| formula | space group | case | theory | result | experiment |
|---|---|---|---|---|---|
| TaSbO5 | Amm2 | - | mBJ | hole effective mass (harmonic mean over directions) 2.634 m_e | - |
| B20 cobalt monosilicide | - | -3% (001) biaxial strain | WC | average volume per atom 10.2 A^3/atom | - |
| SbGaP2 | P3m1, trigonal | - | PW91 | average volume per atom 27.0 A^3/atom | - |
| LiMg6GaO8 | P4/mmm, tetragonal | - | PBE | formation energy from the elements -2.51 eV/atom | - |
| ordered AlTe0.5Se0.5 | Cm, monoclinic | - | PET-OMat-S+D3(BJ) (machine-learned potential) | incompressibility 26 GPa | - |
| PtGeAs | F-43m | - | PBE | incompressibility 120 GPa | - |
| InGaAl3As5 | Imm2, orthorhombic | - | PBEsol | CBM effective mass 0.07 m_e | - |
| lead sulfide (PbS) | Cmcm, orthorhombic | - | rev-vdW-DF2 | formation energy from the elements -0.63 eV/atom | PbS (Fm-3m): formation enthalpy = -100.4 kJ/mol (298 K) |
| InGa3As3Sb | Amm2, orthorhombic | [010]–[100] shear strain: +1.5% | SevenNet-0 (machine-learned potential) | minimum optical phonon frequency ω_min at the Γ point (imaginary modes negative) 49.70 cm^-1 | - |
| ordered MoS0.25Se1.75 | Pm, monoclinic | -1.5% (001) biaxial strain | LDA | calculated Eg (direct) 1.136 eV | - |
| SnC2O6 | C222 | - | PBEsol | average volume per atom 12.0 A^3/atom | - |
| CuPt-ordered In0.5Ga0.5Sb | - | -1.5% (0001) biaxial strain | PBE | length of lattice vector a 4.478 Å; unit-cell edge length c 22.48 Å; mass density 5.463 g/cc; mean nearest-neighbour (NN) spacing 2.726 Å; shortest Sb nearest-neighbour distance 2.688 Å; longest Sb bond length in the first coordination shell 2.863 Å | - |